{"formula": "C4H16Cl6N2Sn", "sg": "Pnnm", "xc": "r2SCAN+rVV10", "enthalpy of formation [eV per atom]": -0.55}
{"formula": "BaCaMgAu2", "sg": "I-4m2", "xc": "r2SCAN", "enthalpy of formation [eV per atom]": -0.65}
{"formula": "AmCuFrS3", "sg": "Cmcm", "xc": "r2SCAN+rVV10", "enthalpy of formation [eV per atom]": -1.38}
{"formula": "Ca2Ge3MnNi4", "sg": "P-4m2", "xc": "r2SCAN", "enthalpy of formation [eV per atom]": -0.47}
{"formula": "B2BaS4", "sg": "R-3", "xc": "r2SCAN+rVV10", "enthalpy of formation [eV per atom]": -1.13}
{"formula": "Cs2PmSe4U", "sg": "P2/m", "xc": "r2SCAN+rVV10", "enthalpy of formation [eV per atom]": -1.83}
{"formula": "AuCuSn", "sg": "I4/mmm", "xc": "r2SCAN", "enthalpy of formation [eV per atom]": -0.06}
{"formula": "AlPtTcTi", "sg": "F-43m", "xc": "r2SCAN", "enthalpy of formation [eV per atom]": -0.94}